DFT results

## ordered Sr0.5Ca0.5O2 (C2)
r2SCAN results
modulus of rigidity: 39 GPa
elastic modulus: 102 GPa

## CaAl2Ge2 (P-3m1)
r2SCAN results
modulus of rigidity: 48 GPa
elastic modulus: 115 GPa